| Formula | Symmetry | Functional | Result |
|---|---|---|---|
| trigonal RbAu₃S₂ | P3̄m1, No. 164 | HSE06 | theoretical Eg^dir 3.30 eV; mass density 6.62 g/cm^3; E_hull (compound itself excluded from the hull) -28 meV per atom |
| triclinic NaCoMn₂O₆ | P1, No. 1 | r2SCAN+U | theoretical Eg^dir 2.65 eV |